DFT results

formula & symmetry & system & method & remark & result \\
\hline
a single F adatom on bare Si(100), with buckled dimers (p(2×2)) & - & - & rev-vdW-DF2 & not checked against measurements & adatom adsorption energy E$_{ads}$ (gas-phase atom as zero, negative if bound) -5.593 eV \\
bare C54-TiSi2(001) & - & reaction [C4H9S]* + Ru(tmm)(CO)3 → [C4H9S]Ru(tmm)(CO)2* + CO (Ru(tmm)(CO)3 = tricarbonyl(trimethylenemethane)ruthenium) at a full inhibitor layer of butanethiol (bound by BuSH → C4H9S* + H*; 5.1 per nm²), less one molecule per cell,, 1.57 nm² cell, gas at 10 Pa & transition-state theory on r2SCAN+rVV10 & not checked against measurements; a higher saddle may lie on the way; an unconfirmed saddle; other bonds change too; the slab has a lower form; with estimated vibrations & log10 of the net rate per site in s⁻¹ at 150 °C, ignoring competing reactions -19.0; log10 of the net rate per site in s⁻¹ at 250 °C, ignoring competing reactions -15.8; log10 of the net rate per site in s⁻¹ at 350 °C, ignoring competing reactions -13.6 \\
amorphous SiO2 with 4.1 OH per nm² & - & reaction O-H* + Mo(PhEt)2 → O-Mo(PhEt)(PhEt·H)* (Mo(PhEt)2 = bis(ethylbenzene)molybdenum) at a full inhibitor layer of bis(dimethylamino)dimethylsilane (bound by SiMe2(NMe2)2 + H* → SiC4H12N* + C2H7N; 2.1 per nm²), less one molecule per cell,, 1.45 nm² cell & ωB97M-V//r2SCAN+rVV10 & not checked against measurements; a lower path may exist; a spectator ligand has slipped on or left its metal; an unconfirmed saddle; one patch of a glass that a learned potential made; the reference layer relaxed to a lower form; the slab has a lower form & apparent barrier (transition state vs. separated reactants) 1.69 eV; barrier height measured from the adsorbed state 2.75 eV \\
oxygen vacancy with 2 incorporated hydrogen atoms near the interface of amorphous Al$_{2}$O$_{3}$ on amorphous InGa$_{3}$Zn$_{2}$O$_{8}$ & - & z = 0.7 Å into amorphous Al$_{2}$O$_{3}$, with z = 0 at interface 1 & r²SCAN & one site in one model; a lower structure may be missing; the passivant doesn't stay bonded at the defect; includes a wider rearrangement of the stack; an unsure charge correction; not checked against measurements & binding energy (positive if bound) relative to 2 separate atoms of interstitial H 4.1 Å into the amorphous Al$_{2}$O$_{3}$, Fermi level at the VBM of amorphous InGa$_{3}$Zn$_{2}$O$_{8}$ 0.40 eV; energy gained by binding 2 separate interstitial H atoms from 4.1 Å into a-Al$_{2}$O$_{3}$ (positive if bound), E$_{F}$ at the bottom of the a-InGa$_{3}$Zn$_{2}$O$_{8}$ conduction band 0.40 eV \\
gaseous [SiCl2]2 & - & - & PBE0-D3(BJ) & - & shortest center-to-ligand Si-Cl distance 2.042 Å; maximum centre–ligand Si–Cl bond distance 2.071 Å; q(Si) of the central atom, IAO 0.34 e; Bader charge of the central Si atom 1.06 e; separation of the two central atoms 2.413 Å \\
reaction Ru(cymene)(chd)* + O* → Ru(cyclo[C(CH(CH3)2)CHCHC(CH2)CHCH])(chd)* + OH* on Ru(0001) & - & chd: 1,3-cyclohexadiene, cymene: p-cymene & r2SCAN+rVV10//rev-vdW-DF2 & the same calculation in rev-vdW-DF2 missed its lab check & transition-state energy relative to the separately adsorbed reactants 1.52 eV \\
decomposition of surface-bound Mo(cyclo-CCHCHCHCH)(CO)2(NO) to adsorbed Mo(CO)2(NO) and adsorbed cyclo-CCHCHCHCH on molybdenum (111) & - & - & r2SCAN+rVV10//rev-vdW-DF2 & the same calculation in rev-vdW-DF2 missed its lab check; the barrier may be far too high, as the path may not begin at the reactant's lowest pose; no saddle was found on the path & barrier along the proposed path, relative to the adsorbed reactant 0.39 eV \\
($\bar{1}$11)-oriented monoclinic HfO$_{2}$ after surface hydroxylation (2.3 × 10¹⁴ terminal and 2.3 × 10¹⁴ bridging OH groups/cm²) & - & C atom (in C12H14Hf; bonded to 3 C and Hf; C-C 1.41 to 1.49 Å, C-Hf 2.62 Å) of the adsorbed product of the step O-H* + O-Hf(MeCp)2(OMe)* → (O)2Hf(MeCp)2* + MeOH (earlier: Hf(MeCp)2Me(OMe) binds at O-H and loses Me as CH4), at a coverage of 0.76/nm² & r2SCAN on r2SCAN+rVV10 geometries & the product may have lower forms & ground-state Bader charge of C -0.09 e; net Bader charge of the core-ionized carbon atom, core-hole charge included -1.24 e; gain in QTAIM electron population of the adsorbate due to the core hole (exaggerates the charge transfer) 0.17 \\
amorphous InGaZnO$_{4}$ (a-InGaZnO$_{4}$) & - & O atom (bonded to 1 In and 2 Ga; 3.84 Å from the defect) at interstitial H (charge -1; as a hydroxyl; nearest metals Zn at 2.4 Å, Zn at 2.5 Å, Ga at 2.5 Å, Ga at 2.5 Å and In at 2.8 Å) & LAK on r2SCAN geometries & such values missed their lab check; a learned potential made the glass; metals trap two of the electrons, and in HSE06 such forms are almost never as stable as charge +1 & C_Q (e²qQ/h) of ¹⁷O 4.20 MHz \\
CHCHCHC* fragmentation step giving CHCHC* + CH* on an Rh(111) slab & - & - & rev-vdW-DF2 & - & transition-state C–C bond length for the bond being broken 1.94 Å; magnitude of the TS imaginary frequency with the slab atoms held fixed 461 1/cm; net QTAIM charge on the adsorbate in the transition state -0.61 e; ZPE difference between transition state and initial state -0.06 eV \\
Al-Nb co-doped m-HfO$_{2}$ (P21/c), 6.25 cat% Al and 6.25 cat% Nb & - & epitaxially strained to the (001) plane of the polar phase at +2% biaxial strain, in its own lowest-energy orientation, single Hf$_{28}$Al$_{2}$Nb$_{2}$O$_{64}$ SQS & r²SCAN & not checked against measurements & direction-averaged clamped-strain static permittivity 18.9; clamped out-of-plane static permittivity, with the long and twofold axes both in the film plane 21.3; ε$_{∞}$ (mean) 4.59; smallest principal component of the clamped static dielectric tensor 15.8; ε$_{2}$^S (static, ε$_{1}$^S ≤ ε$_{2}$^S ≤ ε$_{3}$^S, principal values) 19.4; largest principal static relative permittivity ε^S 21.4 \\
loss of a C atom from CCHCHCC* to the Al/Rh-terminated RhAl(110) surface, leaving CHCHCC* + C* & - & - & rev-vdW-DF2 & this method missed its lab check; the barrier may be too low, as DFT didn't follow the whole path & E$_{TS}$ − E$_{IS}$, with the adsorbed reactant as initial state 2.02 eV \\
gas-phase abstraction Ir(acac)(cod) + H → Ir(cyclo[CH2CH2CHCHCH2CHCHCH])(acac) + H2 & - & acac: acetylacetonate, cod: 1,5-cyclooctadiene & PW6B95-D3(BJ)//ωB97X-D3(BJ) & the same calculation in ωB97M-V missed its lab check on transition metals' reaction enthalpies & molar reaction enthalpy Δ$_{r}$H at T = 298 K -58.0 kJ/mol \\
gas-phase reaction GaH3 + NH3 → GaH2(NH2) + H2 & - & - & r2SCAN-D4//PBE0-D3(BJ) & not checked against measurements & ΔH(298 K) of reaction -45.7 kJ/mol \\
amorphous In-Ga oxide (In:Ga = 3:1) & - & O atom (bonded to 2 In and 1 Ga; to 3 In and 1 Ga without the defect; 3.80 Å from the defect) at an O vacancy holding one H (charge -1; as H on metal; the missing O was bonded to 3 In and 1 Ga; nearest metals In at 2.1 Å, Ga at 2.2 Å, In at 2.5 Å, In at 2.7 Å and In at 3.7 Å) & r²SCAN & such values missed their lab check; a learned potential made the glass; it may ionize in a larger cell; metals trap two of the electrons, and in HSE06 such forms are almost never as stable as charge +1 & C_Q (e²qQ/h) of ¹⁷O -3.94 MHz; asymmetry parameter of the nuclear quadrupole interaction 0.83 \\
clean α-Al$_{2}$O$_{3}$(0001) surface & - & Cl atom (bonded to Hf) of intact adsorbed HfCl4, at a coverage of 0.73/nm² & PBEsol ΔSCF on r2SCAN+rVV10 geometries & not checked against measurements; at best metastable, as a reacted form is lower & Cl 2p3/2 core-electron binding energy shift (ΔCEBE) relative to Cl bound to Hf in an isolated HfCl$_{4}$ molecule -2.76 eV \\
amorphous Ga-Zn oxide (Ga:Zn = 5:1) & - & O atom (bonded to 2 Ga and 1 Zn; 3.50 Å from the defect) at an O vacancy (charge 0; the missing O was bonded to 2 Ga and 1 Zn; nearest metals Ga at 1.6 Å, Ga at 1.8 Å, Zn at 2.5 Å, Ga at 3.0 Å and Ga at 3.3 Å) & r²SCAN & not checked against measurements; a learned potential made the glass; with the core hole its sign may differ & initial-state O 1s core-level binding energy shift relative to the O average in the defect-free film -0.29 eV; initial-state O 1s core-level binding energy shift relative to the same atom in the defect-free structure 0.01 eV \\
a free-standing (111) film of 5 cation layers cut from monoclinic (P21/c) ZrO2 & - & with 3 NH3 taken up on each face per 49 Å² cell & r2SCAN+rVV10 & not checked against measurements & surface formation energy (mean of both faces, relative to the crystal and free NH3 at 0 K) 0.46 J m-2; E$_{rel}$ w.r.t. monoclinic P21/c bulk and NH$_{3}$(g) at 0 K 141.9 meV per cation; E$_{ads}$ per NH$_{3}$ on the clean slab (negative if exothermic) -1.135 eV \\
gas-phase ligand-exchange reaction MoCl$_{5}$ + SiH$_{3}$N(CH$_{3}$)$_{2}$ → Mo(N(CH$_{3}$)$_{2}$)Cl$_{4}$ + SiH$_{3}$Cl & - & - & r2SCAN-D4//ωB97X-D3(BJ) & not checked against measurements & ΔH‡(298 K) relative to separated reactants on the doublet surface 6.2 kJ/mol \\
breaking of the Si-N bond by HF$_{2}$⁻(aq) in SiN_x modeled as the cluster Si(NH$_{2}$)$_{2}$F-NHSiH$_{3}$ & - & 1 further explicit water, etchant at 1 mol/L, associative path & ωB97M-V/C-PCM//B3LYP-D4 & this method missed its lab check; probably overstates the barrier, as another protonated group would leave first; with so few waters the separated reactants lie too high, so the etchant seems too reactive; ωB97M-V's Si-N barriers are far below those from measured etch rates & free energy of activation ΔG$_{act}$ (25 °C, max. rise from reactants or any prior minimum) 47.4 kJ/mol; log₁₀(k$_{TST}$/s⁻¹) per bond (25 °C, [etchant] = 1 M) 4.5 \\
hexagonal La2O3 & P-3m1 & interstitial O next to interstitial O, in its lowest form at each charge & r²SCAN & the pair may not be bound; not checked against measurements & lowest principal elastic dipole moment at charge 0 (positive sign: defect expands the lattice) 12.6 eV; second-largest principal component of the elastic dipole tensor for charge state 0 (positive if the defect expands the lattice) 14.1 eV; maximum eigenvalue of the elastic dipole tensor P$_{ij}$ for q = 0 (positive = expansive) 21.8 eV \\
reaction B2* → 2 B* on Ni-terminated δ-Ni2Si(100) (axes b < a < c) & - & - & rev-vdW-DF2 & not checked against measurements & reaction energy with each species adsorbed separately 0.21 eV \\
bare (10$\bar{1}$0) surface of wurtzite ZnO & - & reaction ZnCl2(DME)* + 2 H* (on O) → Zn vacancy holding 2 H + ZnCl2(DME)(g) (DME = 1,2-dimethoxyethane) at a top Zn atom (originally bonded to 3 O), 1.34 nm² slab cell & r2SCAN+rVV10 & not checked against measurements; a state may be metastable & E$_{des}$(etch product) 3.25 eV \\
β-Si$_{3}$N$_{4}$ (0001) slab with 6.0 surface NH$_{2}$ and 6.0 surface NH per square nanometer & - & etch step (*N)2Si(OH)2 + HCOOH(g) → (*N)Si(OCHO)(OH)2 + *NH (HCOOH breaking the Si-N back bond; once the site has reacted with 1 H2O; the site also has a dative bond to *NH2), 1.50 nm² slab cell & rev-vdW-DF2//r2SCAN+rVV10 & not checked against measurements; other bonds change too & reaction energy relative to the separated reactants, at the most favorable site found -1.36 eV \\